Calculated properties

- TiSi₂ in Fddd, No. 70, randomly distributed Ga_Si substitutional defects, c = 2.9/100 per lattice site, or 4% relative to Si sites only, static ions, directional average: r2SCAN + Kubo-Greenwood on PBEsol geometries (remark: the extrapolation to zero broadening is over 20% unsure) residual resistivity ρ0 7.8 μΩ-cm, ratio of residual resistivity ρ0 to defect content 2.7 μΩ cm per % of sites
- ordered Hf₀.₅Zr₀.₅O₂ in Pc, No. 7, yttrium atom occupying a hafnium lattice site next to a tungsten atom occupying a hafnium lattice site, polar orthorhombic phase, Hf and Zr in alternate (001) planes, charge 0, spin 1/2, about C1 symmetry, nucleus: Hf with 7 O at 2.08 to 2.22 Å, 3.75 Å from the atom with the most spin: DD-PBE0 on HSE06 geometries (remark: hardly checked against measurements for such a metal; the isotropic part lacks core polarization) isotropic hyperfine coupling constant of ¹⁷⁷Hf 1.64 MHz, dipolar ¹⁷⁷Hf hyperfine coupling constant T (A∥ = a_iso + 2T) 0.26 MHz
- amorphous indium zinc oxide with an atomic In:Zn ratio of 1:2, Zn atom (bonded to 5 O; 3.53 Å from the defect) at an O vacancy (charge 0; the missing O was bonded to 3 In and 2 Zn; nearest metals Zn at 1.6 Å, In at 1.9 Å, In at 2.4 Å, Zn at 2.4 Å and In at 2.7 Å): r2SCAN meta-GGA (remark: such values missed their lab check; a learned potential made the glass; includes a lasting rearrangement of the glass) zinc-67 quadrupolar coupling C_Q -7.5 MHz, EFG asymmetry parameter η 0.74
- hexagonal BN, antisite boron on the nitrogen sublattice, N↑ − N↓ equivalent to 0 μB at q = 0 and 1 μB at q = -1: r2SCAN meta-GGA (remark: this method missed its lab check) acceptor level (0/-1) above Ev 2.74 eV, acceptor level (0/-1) below Ec 2.05 eV
- gaseous PbOCl, name: chlorooxolead: G0W0@ωB97X-D3(BJ)//ωB97X-D3(BJ) (remark: not checked against measurements) EB of occupied level 13 (numbered from the HOMO, degenerate levels grouped) 24.2 eV, EB of occupied level 14 (numbered from the HOMO, degenerate levels grouped) 26.9 eV, EB of occupied level 15 (numbered from the HOMO, degenerate levels grouped) 29.1 eV
- amorphous 1:3:6 indium-gallium-zinc oxide, O atom (bonded to 1 In and 3 Zn; 3.87 Å from the defect) at interstitial H (charge +1; as a hydroxyl; nearest metals Zn at 2.3 Å, Zn at 2.4 Å, Zn at 2.5 Å, Zn at 2.6 Å and In at 2.8 Å): LAK on r2SCAN geometries (remark: such values missed their lab check; a learned potential made the glass; includes a lasting rearrangement of the glass; the sign means little, as η is near 1) ¹⁷O C_Q 1.73 MHz
- θ-TaN in P-6m2, No. 187, vacancy-mediated chromium diffusion on the tantalum sublattice, path: the lowest for long-range travel within one plane: DFT (PBEsol) (remark: a rival form or path lies close; a doubtful electronic state; it may have changed its form; not checked against measurements) migration energy at +2% biaxial strain in the (001) plane 2.997 eV
- ordered ZnSe₀.₂₅S₀.₇₅ in P-43m, No. 215, potassium atom occupying a zinc lattice site, ordered alloy: r2SCAN with HSE06 band edges (remark: a further charge may be stable; this method missed its lab check) q_max (stable charge states) 0.00 e, lowest stable charge state -1 e
- amorphous Si-O-C network in which 9% of the atoms are C and none are H (model stoichiometry Si₄₂C₁₀O₆₄), reaction Si-C + H2S → Si-SH + H-C of one molecule with one Si-C bond, 3-bond average, typical sites: PBE0-D3(BJ) on r2SCAN+rVV10 geometries (remark: barely checked against measurements; the glass is a bond-switching model; probably about 0.2 eV too low, to judge by coupled cluster on molecules; many such bonds gave no path) energy of the activated complex relative to the free gas and the bare glass 2.66 eV, Ea (from the molecule's lowest state next to the bond) 3.14 eV
- bimolecular gas-phase exchange BBr₃ + GeH₄ → BHBr₂ + GeH₃Br: ωB97X-D3(BJ) R_B–Br (reacting bond in reactant 1) 1.89 angstrom, B-Br Mayer BO (reacting bond, reactant 1) 1.38, Hirshfeld stockholder charge of the first reactant's boron atom 0.09 e, r(Ge-H) for the reacting bond of reactant 2 1.53 angstrom, Ge–H Mayer bond order in the second reactant (reacting bond) 0.96, Hirshfeld charge on Ge in the second reactant 0.24 e
- bimolecular gas-phase exchange AlH(CH₃)₂ + SiCl(CH₃)₃ → AlH(CH₃)Cl + Si(CH₃)₄: PBE0-D3(BJ)//ωB97X-D3(BJ) (remark: not checked against measurements) H(products) − H(reactants) at 298 K -55.0 kJ mol⁻¹
- interfacial Pd in the Mo(110)/Ti-TiN(111) coincidence interface (Ti-terminated TiN), 0.98 nm² of interface per solute atom, surface cell ratio 14:13, relative rotation 0.8°, residual TiN strain 0.2% / -2.7%: r2SCAN meta-GGA (remark: this method missed its lab check; an idealized interface, with no sites tried inside the TiN) Rice-Wang change in work of separation per solute atom, solute on the Mo fracture surface (negative if embrittling) -0.53 eV, ΔW_sep per unit area, solute staying with the Mo slab on separation -0.09 J m⁻²